FrLiMgTe2 (100) surface in I-4m2, tetragonal, 13.9 Å film
functional: PBEsol
valence band maximum below the vacuum level: 4.65 eV

CaP in P-62m, Sn substituting for P (site 1 of 2), 1 in 18
functional: HSE06
remark: doubtful: it includes the strain energy of another functional's geometry
energy of substitution: 2.50 eV